Computed values

Within r2SCAN-D4//ωB97X-D3(BJ), the gas-phase dissociative electron attachment e⁻ + RuMe4 → RuMe3 + CH3⁻ (remark: not checked against measurements) is found to have a thermodynamic energy threshold E_thr at 0 K of 2.74 eV.
the gas-phase ion-pair formation e⁻ + CuCl(NCMe) → CuCl⁻ + MeCN⁺ + e⁻ (NCMe: acetonitrile) was studied in r2SCAN-D4//ωB97X-D3(BJ) (remark: not checked against measurements), where its thermodynamic energy threshold E_thr at 0 K equals 12.20 eV.
Within CCSD(T)//ωB97X-D3(BJ), dissociative electron capture by Si(SiH3)Cl2 in the gas phase giving SiCl2 + SiH3⁻ (remark: not checked against measurements) is found to have a thermodynamic energy threshold E_thr at 0 K of 0.12 eV.
Within ωB97M-V//ωB97X-D3(BJ), the gas-phase dissociative electron attachment e⁻ + Fe(allyl)2 → Fe(allyl) + allyl⁻ (remark: not checked against measurements; a ground state's spin is unsure) is found to have a thermodynamic energy threshold E_thr at 0 K of 2.77 eV.
the gas-phase dissociative ionization e⁻ + InH2(NHtBu) → InH(NHtBu)⁺ + H + 2 e⁻ was studied in r2SCAN-D4//ωB97X-D3(BJ) (remark: not checked against measurements), where its thermodynamic energy threshold E_thr at 0 K equals 9.18 eV.
Within B2GP-PLYP-D3(BJ)//ωB97X-D3(BJ), the gas-phase ion-pair formation e⁻ + HfCpCl3 → HfCl3⁺ + Cp⁻ + e⁻ (remark: not checked against measurements) is found to have a thermodynamic energy threshold E_thr at 0 K of 10.61 eV.
the gas-phase dissociative electron attachment e⁻ + SnH2(iPr) → SnH(iPr) + H⁻ was studied in ωB97M-V//ωB97X-D3(BJ) (remark: not checked against measurements), where its thermodynamic energy threshold E_thr at 0 K equals 1.28 eV.
Within PBE0-D3(BJ)//ωB97X-D3(BJ), the gas-phase ion-pair formation e⁻ + Ta(O)Me2 → TaMe2⁺ + O⁻ + e⁻ (remark: not checked against measurements) is found to have a thermodynamic energy threshold E_thr at 0 K of 13.29 eV.
Within ωB97M-V//ωB97X-D3(BJ), the gas-phase dissociative electron attachment e⁻ + Se(NMe2)(OH) → Se(NMe2) + OH⁻ (remark: not checked against measurements) is found to have a thermodynamic energy threshold E_thr at 0 K of 0.87 eV.
the gas-phase dissociative electron attachment e⁻ + ZrCp2Cl → ZrCp2⁻ + Cl was studied in ωB97M-V//ωB97X-D3(BJ) (remark: not checked against measurements), where its thermodynamic energy threshold E_thr at 0 K equals 5.01 eV.
Within B2GP-PLYP-D3(BJ)//ωB97X-D3(BJ), dissociative electron capture by gaseous SiHFBr to give SiHBr + F⁻ (remark: not checked against measurements) is found to have a thermodynamic energy threshold E_thr at 0 K of 1.76 eV.
the gas-phase dissociative ionization e⁻ + TaClBr2 → TaClBr⁺ + Br + 2 e⁻ was studied in PBE0-D3(BJ)//ωB97X-D3(BJ) (remark: not checked against measurements; a ground state's spin is unsure), where its thermodynamic energy threshold E_thr at 0 K equals 11.74 eV.